Calculations on the As3 Ga1 In4 Sb2(11-20) surface in No. 160 (t_film = 4.4 Å) with DFT (LDA) yield a valence band maximum below the vacuum level of 5.2 eV. Calculations on the Mn1 Sn1 Te4 Tl2(100) surface in No. 121 (t_film = 4.2 Å) with DFT-PBEsol (remark: not the ground state) yield a valence band maximum below the vacuum level of 4.7 eV. Calculations on the Al1 As1 Ga1 Sb1(010) surface in No. 25 (t_film = 18.8 Å) with DFT-HSE06 yield a valence band maximum below the vacuum level of 5.1 eV. Calculations on a (10-10)-cut slab of Ag1 Cs2 I6 La1 (around 7 Å in thickness) with DFT-r2SCAN yield a valence band maximum below the vacuum level of 5.3 eV. Calculations on the Ba2 H2 Se1(10-11) surface in No. 164 (t_film = 10.4 Å) with DFT-PBEsol yield a valence band maximum below the vacuum level of 2.9 eV. Calculations on the Cl3 Tl1 Zn1(001) surface in No. 12 (t_film = 4.9 Å) with DFT-HSE06 yield a valence band maximum below the vacuum level of 7.8 eV. With DFT-HSE06, we obtain for the Mg1 Pb6 S7(001) surface in No. 12 (t_film = 9.1 Å) a valence band maximum below the vacuum level of 5.0 eV. With HSE12, we obtain for the Ag1 Br4 Cl1 Pb2(100) surface in No. 12 (t_film = 11.9 Å) a valence band maximum below the vacuum level of 7.4 eV.